First-principles data

[DFT-r2SCAN] orthorhombic ScTaAg2Ga2 (Pmc21): formation energy = -0.20 eV per atom
[DFT (LDA)] hexagonal ordered CaSe0.5Te0.5 (P-6m2): volume = 27.6 Å³ per atom
[PET-MAD-S 1.6 (machine-learned potential)] hexagonal hafnium diboride: formation energy = -1.08 eV per atom; vs experimental value: formation enthalpy = -80 kcal/mol (298 K)
[PET-OMAD-S+D3(BJ) (machine-learned potential)] zinc-blende InAs (F-43m), -0.8% biaxial strain in the (001) plane: lowest optical phonon at the zone centre (negative if imaginary) = 219.0 cm⁻¹
[DFT-PBE] tetragonal LiBe2SiGe (P4/nmm), biaxially strained by -1% in the (001) plane: strain normal to the (001) plane = 0.321 %
[DFT-PBE] anatase titanium(IV) oxide (I41/amd): electron effective mass = 0.58 electron masses; vs experimental value: electron mass = 1 m_e (anatase, single crystal)
[rVV10] Ge2SbScTe5 (P3m1), +3.6% biaxial strain in the (0001) plane, other dimensions held: energy relative to the unstrained cell = 21.71 meV/atom, mean in-plane stress, positive in tension = 3.121 GPa
[Stillinger-Weber (force field)] Zn2SeTe (P3m1), -2.4% uniaxial strain along [0001]: volume = 25.3 Å³ per atom
[DFT-PBEsol] ZrTi3Si4 (Cmc21): formation energy = -0.87 eV per atom
[vdW-DF] B2NP (P-6m2): electron effective mass = 0.16 electron masses
[DFT-PBEsol] tetragonal PbZrO2Se (P4/mmm), at a pressure of 5 GPa: lattice constant a = 4.098 Å, lattice constant c = 5.295 Å, density = 7.646 g/cm³, mean distance to the nearest neighbour = 2.338 Å, shortest distance from O to its first shell of neighbours = 2.049 Å, longest distance from O to its first shell of neighbours = 2.049 Å
[DFT-PBEsol] TaSnS4, nanosheet, biaxial strain ε_∥ = +2%: density of states within about 0.2 eV of the Fermi level = 0.420 states/eV per atom, energy relative to the unstrained cell = 7.580 meV/atom, mean in-plane stress, positive in tension = 1.510 N/m
[DFT-PBE] 24R-carborundum, biaxially strained by -2.4% in the (0001) plane: strain normal to the (0001) plane = 0.486 %
[DFT-PBEsol] Co3NiCu3Zn (P-6m2), at 8 GPa: magnetic moment = 0.61 μB per atom
[LAK] In5P4As (R3m), +4.5% shear strain between [0001] and [1-100]: hole mass (harmonic mean over directions) = 0.204 m_e, energy relative to the unstrained cell = 4.927 meV/atom, shear stress = 1.287 GPa
[revPBE] GaAlP2 (P-4m2), +1% biaxial strain in the (001) plane, other dimensions held: electron effective mass = 0.19 electron masses
[PET-OMAD-S (machine-learned potential)] MAX-phase Ti2GaC, [0001]–[11-20] shear strain: +3.6%: energy relative to the unstrained cell = 5.589 meV/atom, shear stress = 3.696 GPa
[DFT-PBE] tetragonal Ti2CO2 (I-4m2), at a pressure of 2 GPa: volume = 13.0 Å³ per atom
[PET-MAD-S 1.6 (machine-learned potential)] orthorhombic Pb3ZnTe4 (Cmmm) (remark: without LO-TO splitting): highest zone-center phonon = 123 cm⁻¹
[DFT-PBE] tetragonal IrPtAl2 (P4/mmm), biaxially strained by +3% in the (001) plane: density of states within about 0.2 eV of the Fermi level = 0.300 states/eV per atom, energy relative to the unstrained cell = 13.77 meV/atom, mean in-plane stress, positive in tension = 4.184 GPa
[PET-MAD-S 1.6 (machine-learned potential)] orthorhombic HfZrTi2O8 (Cmm2), -0.5% [100] uniaxial strain (remark: without LO-TO splitting): highest zone-center phonon = 801 cm⁻¹
[DFT-PBEsol] FeF2 (P42/mnm), +1% uniaxial strain along [110] (remark: not the ground state): magnetic moment = 1.33 μB per atom; vs experimental value: FeF2 (amorphous): saturation moment per atom = 1.3 μB (film, approximate; saturated at high field, below 21 K, magnetization)
[HSE06@PBE] monoclinic ordered In0.25Al0.75P (Pm), at a pressure of 1.5 GPa: theoretical smallest direct gap = 2.458 eV
[DFT-PBEsol] monoclinic Ti3Al4 (C2/m): volume = 15.9 Å³ per atom
[DFT-PBEsol] stannite Cu2ZnGeS4 (I-42m): volume = 18.2 Å³ per atom
[DFT-PBE] orthorhombic RuCoPtSi6 (Imm2), biaxially strained by +1.5% in the (100) plane: longest distance from Co to its first shell of neighbours = 2.349 Å, strain normal to the (100) plane = -1.226 %
[DFT (LDA)] 2H-tungsten(IV) selenide, +3% [11-20] uniaxial strain: theoretical band gap = 0.80 eV; vs experimental value: WSe2 (P63/mmc): band gap = 1.2 eV (n-type)
[PBE+D3] rhombohedral ZnAl (R-3m), biaxially strained by +3% in the (0001) plane: density of states within about 0.2 eV of the Fermi level = 0.303 states/eV per atom, mean Fermi velocity = 14.38 10⁵ m/s, energy relative to the unstrained cell = 10.75 meV/atom, mean in-plane stress, positive in tension = 3.246 GPa
[PET-OMat-S (machine-learned potential)] tetragonal Hf3Ag3Sn2 (P4mm): bulk modulus = 95 GPa
[DFT-PBEsol] BaPd5 (P6/mmm): density = 9.905 g/cm³, mean distance to the nearest neighbour = 2.760 Å, lattice constant a = 5.470 Å, lattice constant c = 4.331 Å, mean distance from the Ba site to its 18 nearest neighbours = 3.378 Å; vs experimental value: density = 9.66 g/cm³ (CaCu5 type, X-ray density, X-ray powder diffraction), a = 5.54, c = 4.33 Å (CaCu5 type, X-ray powder diffraction)
[PET-OMat-S (machine-learned potential)] LaLuAl2O6 (I-42m): volume = 10.6 Å³ per atom
[DFT-PBEsol] monoclinic ordered Ge0.125Si0.875 (C2/m), biaxially strained by -0.75% in the (010) plane: energy relative to the unstrained cell = 1.460 meV/atom, mean in-plane stress, positive in tension = -1.520 GPa